Computed values

formula  functional  remark  harmonic free energy of adsorption at 10 Pa and 200 °C [eV]  harmonic free energy of adsorption at 10 Pa and 300 °C [eV]  harmonic free energy of adsorption at 10 Pa and 400 °C [eV]
CH3CHCHC(CH3)O adsorbed on Mo(110)  rev-vdW-DF2  this method missed its lab check on binding energies  -1.63  -1.31  -1.00